Computed values

Rb$_{3}$Se$_{3}$TaTe in Cmc2$_{1}$; DFT-PBEsol; formation energy: -1.0 eV/atom
Hf4C2SbAs in P-6m2; DFT-r2SCAN; formation energy: -1.0 eV/atom
Bi3Sb3S2Te7 in P1, sheet, 1 layer; rVV10; formation energy: -0.1 eV/atom
IrAlF$_{6}$ (iridium aluminum fluoride) in R-3; DFT-HSE06; formation energy: -2.6 eV/atom
MoB in Pnma; r2SCAN+SOC; formation energy: -0.5 eV/atom [experiment: MoB (phase not stated): formation enthalpy = -21 kcal/mol (298 K)]
ordered InGa$_{0.5}$Al$_{0.5}$NP in P1; MACE-MPA-0 (machine-learned potential); formation energy: -0.2 eV/atom
CaGeO$_{4}$Pb in Fdd2; BEEF-vdW; formation energy: -2.1 eV/atom
Rb$_{2}$Cu$_{2}$ZrS$_{4}$ (rubidium copper zirconium sulfide) in C2/m; SevenNet-l3i5 (machine-learned potential); formation energy: -1.1 eV/atom
MgSc$_{6}$Cu$_{5}$ intermetallic in Cmmm; DFT-r2SCAN; formation energy: -0.2 eV/atom
InAlSeS in Cm; DFT-r2SCAN; formation energy: -0.9 eV/atom
HfIrCoIn in F-43m; DFT-HSE06 (remark: doubtful: it includes the strain energy of another functional's geometry); formation energy: -0.7 eV/atom
Ti$_{2}$MoS$_{6}$ (titanium molybdenum sulfide), freestanding sheet; DFT-r2SCAN; formation energy: -1.1 eV/atom
Bi$_{3}$S$_{6}$Sb in Cmc2$_{1}$; DFT-HSE06; formation energy: -0.2 eV/atom
Au$_{4}$Ag$_{3}$In$_{2}$ intermetallic in C2/m; r2SCAN+rVV10 (remark: doubtful: it includes the strain energy of another functional's geometry); formation energy: -0.1 eV/atom
Cr2CuC in Pmmn; DFT-r2SCAN (remark: doubtful: it includes the strain energy of another functional's geometry); formation energy: 0.2 eV/atom
B19 TiPt in Pmma; MS0 (remark: doubtful: it includes the strain energy of another functional's geometry); formation energy: -1.1 eV/atom
Mo$_{2}$NbSSe$_{5}$ in Cm; HSE06+D3(BJ) (remark: doubtful: it includes the strain energy of another functional's geometry); formation energy: -0.9 eV/atom
Ge$_{2}$Mo$_{3}$Si$_{4}$ in I4/mmm; DFT-r2SCAN; formation energy: -0.3 eV/atom
BaInSnH (barium indium tin hydride) in P3m1; DFT-HSE06; formation energy: -0.5 eV/atom
HfS (hafnium sulfide) in I4$_{1}$md; r2SCAN+SOC (remark: doubtful: it includes the strain energy of another functional's geometry); formation energy: -1.7 eV/atom
Sr5Ca2 in C2/c; SOGGA (remark: doubtful: it includes the strain energy of another functional's geometry); formation energy: 0.0 eV/atom
Ca2LaInS4 in P2/m; MACE-MPA-0+D3(BJ) (machine-learned potential); formation energy: -1.8 eV/atom
Fe$_{5}$CoPd$_{3}$Pt intermetallic in Pmm2; DFT-PBEsol; formation energy: 0.0 eV/atom
TiSn$_{2}$Se$_{6}$ (titanium tin selenide) in C2/m, freestanding sheet, 1 layer; rev-vdW-DF2; formation energy: -0.5 eV/atom